First-principles data

Q: What does RPBE give for Mn substituting for Al at the coincidence interface of Al-terminated θ-CuAl2(001) with TiN(001) (one solute atom per 0.72 nm², matched at 1:4 surface cells, rotated by 0°, TiN strained by 0.3% and 0.3%) (remark: not checked against measurements; an idealized interface, with no sites tried inside the TiN)?
A: The segregation energy at the most stable site, relative to a substitutional site in bulk CuAl₂ (negative = favorable segregation) is -0.24 eV.